Calculated properties

Formula & Case & Functional & Remark & Log10 of the rate constant of crossing the barrier in s⁻¹ (from the adsorbed state, 25 °C) & Log10 of the rate constant of crossing the barrier in s⁻¹ (from the adsorbed state, 250 °C) & Log10 of the rate constant of crossing the barrier in s⁻¹ (from the adsorbed state, 600 °C) \\
\hline
α-quartz SiO2(0001) with 9.7 geminal silanols per nm² & etch step (*O)Si(OH)3 + H2O(g) + H2O(g) → *OH + H2O(g) + Si(OH)4(g) (H2O breaking the last Si-O back bond, with a second H2O as the proton's relay; once the site has reacted with 1 H2O), 1.44 nm² cell & transition-state theory on r2SCAN+rVV10 & this method missed its lab check on barriers; a higher saddle may lie on the way; the products lie above the transition state & -25.2 & -9.7 & -1.4 \\